Calculated properties

With r2SCAN, we obtain for BeCoO<sub>4</sub>Si (No. 24) a volume per atom of 9.5 Å³ per atom.
With PBE, we obtain for B<sub>3</sub>Ce<sub>2</sub>Ir<sub>6</sub> (No. 25) a magnetic moment of 0.11 μB/atom.
Calculations on Hf<sub>7</sub>O<sub>20</sub>Sn<sub>3</sub> (No. 13) with r2SCANh yield a computed direct band gap of 4.11 eV, a mass density of 8.83 g cm⁻³ and a decomposition energy ΔE<sub>d</sub> (compound minus competing phases) of 25 meV/atom.
With PBE, we obtain for ScTi4PdBi2 (I4/mcm) an E<sub>f</sub> of -0.23 eV/atom.
Calculations on BiSc<sub>2</sub> (No. 139) with r2SCAN yield a largest atomic magnetic moment of 0.49 Bohr magnetons, a volume magnetization μ<sub>0M</sub> of 0.25 T, a magnitude of the spin polarization at the Fermi level of 34 % and a FM stabilisation energy against the most favourable competing order of 31 meV per magnetic atom.
With r2SCAN, we obtain for AsCoHf (No. 216) a volume per atom of 16.0 Å³ per atom.
Calculations on germanous chloride (No. 136) with rev-vdW-DF2 yield a mass density of 3.01 g cm⁻³ and a decomposition energy ΔE<sub>d</sub> (compound minus competing phases) of 31 meV/atom.
Calculations on strontium ferrate(VI) (No. 88) with r2SCAN yield a computed direct band gap of 1.61 eV.
Calculations on Ni<sub>4</sub>Sb<sub>4</sub>Th<sub>3</sub> (No. 121) with r2SCAN yield a magnetic moment of 0.00 μB/atom.
Calculations on Na3TaSe4 (I-43m) with PBE yield an E<sub>f</sub> of -0.98 eV/atom.
With r2SCAN, we obtain for TiFeP (Pnma) a volume per atom of 12.6 Å³ per atom.
With r2SCAN, we obtain for MnO<sub>6</sub>Sr<sub>2</sub>U (No. 14) (remark: the magnetic order is undecided) a magnetic moment of 0.50 μB/atom.
With r2SCAN, we obtain for KNi<sub>2</sub>SeTe (No. 107) (remark: the magnetic order is undecided) a largest atomic magnetic moment of 0.78 Bohr magnetons, a volume magnetization μ<sub>0M</sub> of 0.19 T, a magnitude of the spin polarization at the Fermi level of 38 % and a FM stabilisation energy against the most favourable competing order of 3 meV per magnetic atom.
With PBE, we obtain for BrC<sub>2</sub>FeGd<sub>2</sub> (No. 38) a magnetic moment of 0.00 μB/atom.
With r2SCAN+U, we obtain for Al<sub>3</sub>Co<sub>5</sub>O<sub>12</sub> (No. 7) a mass density of 5.54 g cm⁻³ and a decomposition energy ΔE<sub>d</sub> (compound minus competing phases) of 30 meV/atom.
Calculations on Sr2TaO3(BO3) (P21) with r2SCAN yield an E<sub>f</sub> of -3.19 eV/atom.